Computed values

r2SCAN+rVV10 predicts that one lithium atom on free-standing monolayer 1H-MoSe2 with oxygen in place of one selenium of the upper face (at the transition state for passing through) has a shortest Li–O interatomic distance of 2.20 Å.